Calculated properties

NH2/NH-terminated β-Si3N4(0001) (6.0 and 6.0 nm⁻², respectively), reaction Al-N-H* + Si2Cl6 → Al-N-Si(SiCl3)Cl2* + HCl (next cycle's ligand exchange; following N-H* + AlMe3 → N-AlMe2* + CH4 and then N-AlMe2* + NH3 → N-AlMe(NH2)* + CH4 and then N-AlMe(NH2)* + NH3 → N-Al(NH2)2* + CH4; the grafted Al is bonded to one N and two NH2 of the surface; SiCl3 = trichlorosilyl), periodic cell with a 1.50 nm² cross section
functional: r2SCAN+rVV10
remark: not checked against measurements
ΔE_ads of the pre-reaction complex (negative when bound): -1.70 eV
reaction energy with reactants and products at infinite separation: -0.47 eV
energy of the separated products relative to the separated reactants for the best site identified: -0.88 eV
ΔE (separated reactants → adsorbed products, before desorption): -1.46 eV
desorption energy of the gas-phase product: 0.99 eV

isolated Al adatom on strained Ru(0001) (in-plane ε_xx = ε_yy = −3%)
functional: transition-state theory on RPBE with r2SCAN+rVV10's prefactor
remark: not checked against measurements; only a scale, as the barrier is under 3 kT
adatom hop rate per path along the easy diffusion direction at 250 °C: 2.4e+11 s⁻¹
adatom hop rate per path along the easy diffusion direction at 400 °C: 4.3e+11 s⁻¹

V_O defect in the interface region of GeO2 on Ge(001), 0.6 Å into the amorphous GeO2 from interface 1, total charge 0, reaction: among the atoms of Ge-Ge + NH3, a step that breaks N-H and forms Ge-H
functional: r²SCAN
remark: one path at one site in one model; a more direct path may be much lower; an end point may not be fully relaxed; not checked against measurements
E_TS − E(site⁰) − E(NH3, gas): -0.23 eV

clean AlN(10-10), O atom (bonded to C; one of 2 alike) of intact adsorbed Mo(CO)6, coverage = 1.08/nm2
functional: r2SCAN ΔSCF on r2SCAN+rVV10 geometries
remark: not checked against measurements; a bond of the surface opens
core-level O 1s binding-energy shift relative to O bonded to C in gaseous hexacarbonylmolybdenum: -2.63 eV
initial-state part of the O 1s shift (relative to O bonded to C in gaseous hexacarbonylmolybdenum): -1.40 eV
final-state (screening) part of the O 1s shift (relative to O bonded to C in gaseous hexacarbonylmolybdenum): -1.23 eV

α-cristobalite SiO2(101) slab terminated by 4.9 single Si–OH groups per nm² of surface, etch step (*O)SnF3 + HF(g) → *OH + SnF4(g) (HF breaking the last Sn-O back bond; once the site has reacted with 2 HF; Sn in place of the reacting Si atom; the site also has a dative bond to *OH), periodic slab with a lateral area of 1.63 nm²
functional: HSE06-D3(BJ)//r2SCAN+rVV10
remark: not checked against measurements
ΔE_ads prior to reaction (< 0 when bound): -0.63 eV
ΔE_rxn with reactants and products at infinite separation: 1.05 eV
overall reaction energy at the best site identified (reactants and products both separated): 0.96 eV
energy of the adsorbed products relative to the separated reactants: -0.01 eV
desorption energy of the gas-phase product: 1.06 eV

O vacancy capturing one H in amorphous In-Ga-O (In:Ga = 1:1), site mean
functional: HSE06 + transition-state theory with r2SCAN prefactors
remark: a learned potential made the glass; not checked against measurements; in r2SCAN it would probably ionise first at some sites
log₁₀ Γ (Γ in s⁻¹), minimum-barrier H hop between metal sites, charge +1, T = 100 °C: -7.1
log₁₀ Γ (Γ in s⁻¹), minimum-barrier H hop between metal sites, charge +1, T = 250 °C: -1.3

the reaction AlH(CH3)2* → AlH(CH3)* + CH3* on Al/Ni-terminated NiAl(110) precovered with 3.0 (EtCp) per nm², 1.64 nm² cell
functional: RPBE//rev-vdW-DF2
remark: the saddle has no imaginary mode on a rigid slab; the clean surface's cell may differ in width
ΔE_TS relative to the clean surface (gas-phase reference for both): 0.74 eV

Sn migration along the Σ5 (210)[001] symmetric tilt grain boundary in fcc Ir
functional: RPBE
remark: the same calculation in r2SCAN missed its lab check
total activation energy for diffusion along [001]: 2.61 eV
total activation energy for diffusion along [1-20]: 2.87 eV
minimum activation energy over directions, referenced to bulk diffusion: -1.01 eV
activation enthalpy of s·δ·D_gb relative to volume diffusion, lowest-energy direction: -2.04 eV

amorphous In-Ga oxide (In:Ga = 1:2), O atom (bonded to 1 In and 3 Ga; 2.82 Å from the defect) at an O vacancy holding two H (charge +2; as one H on metal and a hydroxyl; the missing O was bonded to 2 In and 1 Ga; nearest metals Ga at 1.9 Å, In at 2.7 Å, Ga at 3.0 Å, Ga at 3.2 Å and In at 3.4 Å)
functional: HSE06 on r2SCAN geometries
remark: such values missed their lab check; a learned potential made the glass
¹⁷O QCC (C_Q): -2.21 MHz

Si, pair made of Zn at a substitutional site and the Si self-interstitial, total magnetization (μB): 0 for q = +2, 1 for q = +1
functional: r²SCAN
remark: it has rearranged away from the named sites; such values missed their lab check
lattice relaxation energy in charge state +2, starting from the relaxed structure of charge state +1: 0.01 eV
S_HR in charge state +2, from the geometry of charge state +1: 0.31
energy of the effective phonon mode at charge +2, 1D configuration coordinate for the +2/+1 transition: 34 meV
lattice relaxation energy in charge state +1, starting from the relaxed structure of charge state +2: 0.01 eV
S_HR in charge state +1, from the geometry of charge state +2: 0.31
energy of the effective phonon mode at charge +1, 1D configuration coordinate for the +2/+1 transition: 34 meV

interstitial C near the interface of HfO2/SiO2 on Si(001) (model 2), 0.1 Å into the amorphous SiO2 from interface 3, the second interface of SiO2 with HfO2, bonded to 2 O + 1 Si at charge +2, bonded to 1 Hf + 1 O + 1 Si at charge -1
functional: HSE06
remark: one site in one model
net spin magnetic moment in charge state +1: 1 Bohr magnetons
d_min of the C atom (bond to O, q = +1): 1.362 Å
IAO atomic charge of C for the defect in charge state +1: 0.01 e
maximum Hirshfeld spin moment on a single atom (C), charge state +1: 0.51 Bohr magnetons

C_O with an additional H near the a-SiO2/a-InGaZnO4 interface, model 2, 6.6 Å into the a-InGaZnO4 from interface 1
functional: HISS
remark: one site in one model; shallow levels aren't counted; the passivant doesn't stay bonded at the defect; includes a wider rearrangement of the stack; its depth differs with its charge
q(E_F = E_VBM), a-InGaZnO4: 7 e
stable charge state at the CBM of amorphous InGaZnO4: -1 e

wurtzite Al0.67Sc0.33N carrying Zn on the cation sublattice at 2.08% site occupancy and O on the anion sublattice at 2.08% site occupancy, zero stress, one Al31Sc16ZnN47O SQS supercell, best unconstrained minimum-energy path found for switching 48 f.u.
functional: r2SCAN+rVV10
remark: not checked against measurements
ferroelectric switching energy barrier: 60.7 meV per formula unit

reaction H2* + O* → OH* + H* on Si-terminated Mo3Si(110) precovered with 14.8 Si per nm², simulation cell of 1.35 nm² in the surface plane
functional: optB88-vdW//rev-vdW-DF2
remark: not checked against measurements; the surface itself rearranges; the layer has a lower arrangement that the search missed
ΔE_rxn (species adsorbed separately): 0.37 eV

NbAs (#109), free-standing (100) nanofilm (thickness 0.69 nm), 4-atomic-layer slab, ordered F adsorption on the top side at a coverage of 2.4 × 10¹⁴ atoms/cm²
functional: RPBE on rescaled r2SCAN geometries
remark: not checked against measurements
fluorine adsorption energy ΔE_ads per adatom (referenced to ½ F2, negative if favorable, without zero-point correction): -4.61 eV

first transition state in water for Si-N bond scission in the SiN cluster model SiF3-NHSi(NH2)3 by HF in combination with H3O⁺, 3 further explicit waters, etchant at 1 mol/L, its parts already together, associative path; at this point: Si-F forms and 2 H transfers
functional: B3LYP-D4/C-PCM
r(Si–N_leaving): 1.680 Å
modulus of the imaginary frequency ω_i: 84 cm⁻¹
forming Si–F bond distance: 2.507 Å
angle between the forming bond and the leaving-group bond: 78 degrees

bulk AlSb (F-43m) in which Ge substitutes for 6.25% of the Sb (N_Ge = 1.1×10²¹ cm⁻³), regular array of uncharged dopant atoms, r2SCAN+rVV10-optimized cell of the undoped host, spin-orbit effects omitted
functional: TASK on r2SCAN geometries
remark: the same calculation in HSE06 missed its lab check
theoretical E_g(charged) − E_g(neutral) for the undoped host with as many holes in jellium: 0.039 eV
optical effective mass m*_opt of the dopant-free host with as many holes and a uniform neutralizing background: 0.437 m0
bare plasma frequency ω_p of the pristine host at equal hole density in a uniform neutralising background: 1.84 eV

gas-phase abstraction Pt(MeCp)(CH3)3 + Br → Pt(cyclo[C(CH2)CHCHCHCH])(CH3)3 + HBr
functional: ωB97M-V//ωB97X-D3(BJ)
κ_Eckart (highest TS, 100 °C): 1
κ_Eckart (highest TS, 200 °C): 1
κ_Eckart (highest TS, 300 °C): 1
κ_Eckart (highest TS, 400 °C): 1

gaseous SO2F2, name: sulfuryl fluoride
functional: G0W0@ωB97X-D3(BJ)//ωB97X-D3(BJ)
remark: not checked against measurements
BE of occupied level 10 (levels counted from the highest, degeneracies grouped): 21.9 eV
BE of occupied level 11 (levels counted from the highest, degeneracies grouped): 24.2 eV
BE of occupied level 12 (levels counted from the highest, degeneracies grouped): 33.9 eV
BE of occupied level 13 (levels counted from the highest, degeneracies grouped): 35.7 eV
BE of occupied level 14 (levels counted from the highest, degeneracies grouped): 40.3 eV

amorphous In-Zn oxide (In:Zn = 1:1), Zn atom (bonded to 4 O; 3.68 Å from the defect) at an O vacancy holding one H (charge +1; as H on metal; the missing O was bonded to 1 In and 2 Zn; nearest metals Zn at 1.7 Å, Zn at 1.9 Å, In at 2.2 Å, Zn at 3.3 Å and Zn at 3.5 Å)
functional: HSE06 on r2SCAN geometries
remark: such values missed their lab check; a learned potential made the glass
⁶⁷Zn quadrupole coupling constant (C_Q): 25.5 MHz

decomposition of adsorbed SiH2Cl2 to adsorbed SiHCl2 and adsorbed H on silicon-terminated C54 TiSi2(111) with 5.9 preadsorbed iodine atoms per square nanometer, simulation cell of 1.36 nm² in the surface plane
functional: rev-vdW-DF2
remark: the layer has a lower arrangement that the search missed; the surface itself rearranges; counts from the reactant's rearranged layer; the top may be too high, as its layer is in a higher form than the reactant's
r(Si···H) of the scissile bond in the transition structure: 2.17 Å
transition-state imaginary-mode wavenumber with immobile slab atoms, sign dropped: 465 cm⁻¹
net adsorbate charge at the transition state from Bader analysis: -0.84 e
ZPE correction to the forward barrier: -0.07 eV

Si-site Al at the coherently matched interface of TiSi2(001) (C54 structure) with SiO2(0001) (α-quartz, O termination), a single solute atom per 0.59 nm², 1:1 in-plane cell ratio, misoriented by 0.1°, SiO2 strained -2.9%/-3.4%, shortest axis taken as a and longest as c
functional: RPBE
remark: not checked against measurements; an idealized interface, with no sites tried inside the SiO2; the solute relaxes over 1 Å off that site
segregation energy at the most stable site, relative to a substitutional site in bulk TiSi2 (negative = favorable segregation): -1.41 eV

shorted Hf0.5Zr0.5O2 FeCAP (Pca21 phase, (001) orientation) with RuAl(110) on both sides, 8 cation monolayers, ordered alloy, CsCl-type RuAl adapted to the film's in-plane lattice, sharp single-domain model, polarization taken relative to cubic fluorite, top interface with 1/2 additional F per outermost cation, polarization pointing from the bottom interface toward the top
functional: r2SCAN+rVV10
remark: not checked against measurements
internal electric field along the film normal (positive along the polarization): 2.7 MV/cm

adsorbate-free W(110), gain peak (mostly the C-O stretch of CO bonded to Mo; the lower in wavenumber of 2 such) in the infrared difference spectrum (after less before, reacting groups only, field normal to the surface, 20 cm-1 line width) of the step Mo(CO)6 → Mo(CO)5* + CO*, lateral cell size 1.1 nm²
functional: r2SCAN+rVV10
remark: not checked against measurements; the product may have lower forms
per-cell gain in infrared absorption intensity, given as that of one equally tall line: 44 km/mol

single Zr adatom at a densely packed step edge of Nb(110)
functional: RPBE
remark: the same calculation in r2SCAN+rVV10 missed its lab check on metal adatoms; the slab's magnetism may be an artefact
adatom adsorption energy at the lower step edge, referenced to the isolated atom (negative if bound): -5.902 eV

c-BAs, pair made of an As antisite on the B site and a substitutional C impurity at the As site, charge -1, atom: C with 3 B at 1.63 to 1.68 Å and 1 As at 2.16 Å, part of the defect
functional: PBEsol ΔSCF on r2SCAN geometries
remark: such values missed their lab check; one k-point can split like atoms by about 0.3 eV; less sure, as charge may have moved towards the hole
C 1s binding energy minus that of carbon substituting for arsenic in charge state -1: -0.76 eV

solid Fe(C11H16O2)(CO)3 (C11H16O2 has SMILES CC(C)(C)C(=O)OC1=CC=CCC1), molecular solid crystallizing in P21/c, primitive cell containing 4 formula units
functional: r2SCAN+rVV10//rev-vdW-DF2
remark: the same calculation in rev-vdW-DF2 missed its lab check on differences between like compounds
E_sub (no ZPE or thermal corrections): 119.8 kJ/mol
enthalpy of sublimation at 298 K, estimated as the static sublimation energy minus 2RT: 114.9 kJ/mol

heavily doped Ge (Fd-3m) with Mn substituting for 1.56% of the host atoms (6.8×10²⁰ cm⁻³), periodic arrangement of neutral dopant atoms, undoped bulk r2SCAN cell dimensions, without spin-orbit coupling, E_CBM evaluated at L
functional: HSE06 on r2SCAN geometries
remark: not checked against measurements; its carriers are neither clearly free nor bound
shift of the conduction band minimum on doping, referenced to the host atomic cores: 0.077 eV
unfolded spectral weight of the conduction band minimum: 90 %
manganese character of the conduction band edge: 0.5 %

antipolar orthorhombic (Pbca) HfO2 with Se on 3.12% of the anion sites, stress-free, Hf32O62Se2 cell
functional: r2SCAN+rVV10
effective coordination number of Hf: 6.6
average length of bonds to Hf: 2.141 Å
effective coordination number of O: 3.4
average length of bonds to O: 2.138 Å
effective coordination number of Se: 3.8
average length of bonds to Se: 2.571 Å

amorphous-phase InGaZnO4, O atom (bonded to 2 In, 1 Ga and 1 Zn; 2.85 Å from the defect) at an O vacancy (charge +2; the missing O was bonded to 2 Ga and 1 Zn; nearest metals Zn at 2.1 Å, Ga at 2.4 Å, Zn at 2.9 Å, Ga at 2.9 Å and In at 3.1 Å)
functional: HSE06 on r2SCAN geometries
remark: such values missed their lab check; a learned potential made the glass
¹⁷O QCC (C_Q): 3.25 MHz

MgO, substitutional Os impurity at the Mg site, charge +3, spin 3/2, about Oh symmetry, nucleus: O with 1 Os at 1.96 Å and 5 Mg at 2.17 to 2.33 Å, 1.96 Å from the atom with the most spin, mean of 6 alike
functional: HSE06
¹⁷O A-tensor eigenvalue of smallest magnitude: 5.13 MHz
¹⁷O principal hyperfine coupling constant (middle by magnitude): -7.77 MHz
¹⁷O A-tensor eigenvalue of largest magnitude: -7.77 MHz
A_iso^core(¹⁷O): 5.63 MHz

alpha-quartz GeO2, interstitial Cl (Cl_i) diffusion, path: the lowest for long-range travel along one line, charge +1
functional: HSE06
remark: not checked against measurements
migration energy ΔE_m: 0.81 eV
activation volume for migration (positive when the barrier increases with pressure): 11.3 Å^3
strain derivative of the migration barrier for biaxial strain in the (001) plane (tensile positive): -46 meV/%
minimum strain derivative of the migration barrier over orientations, uniaxial stress along [100] (tensile strain positive): -52 meV/%
largest (most positive) strain coefficient of the migration energy among orientations, under uniaxial tension along [100]: 5 meV/%